Computed values

We ran rev-vdW-DF2 on the reaction Ir(EtCp)(chd)* → Ir(cyclo[CH2CHCHCHCHCH])(EtCp)* + H* on Ir(111) precovered with 5.6 NH per nm² (1.61 nm² cell, chd: 1,3-cyclohexadiene) (remark: counts from the reactant's rearranged layer; the search may have missed a lower arrangement of the layer) and found that its length of the breaking C-H bond in the transition state is 1.99 Å, its magnitude of the imaginary frequency at the transition state in the rigid-slab approximation is 263 1/cm, its net charge on the adsorbate at the saddle point (Bader partitioning) is 0.34 e and its ZPE difference between transition state and initial state is -0.13 eV.